{"formula": "CdGeCl₄", "sg": "C2/m, no. 12", "xc": "rev-vdW-DF2", "mean distance d_avg of the 3 nearest atoms from the Cl site [Å]": 2.677}